DFT results

Li2VHO2 (P-3m1)
functional: DFT-r2SCAN
magnetic moment per atom: 0.00 Bohr magnetons per atom

K2MgWO2(PO4)2 (P41212)
functional: DFT-r2SCAN
valence-band separation E_v1 − E_v2: 0.00 eV

NiCu2Zn (I-4m2)
functional: DFT-r2SCAN
K_0: 166 GPa

Ag3In (I4/mmm)
functional: DFT-r2SCAN
orbital-resolved DOS at E_F for Ag 4d (eV⁻¹ per Ag atom): 0.046
orbital-resolved DOS at E_F for In 5s (eV⁻¹ per In atom): 0.11
orbital-resolved DOS at E_F for In 5p (eV⁻¹ per In atom): 0.55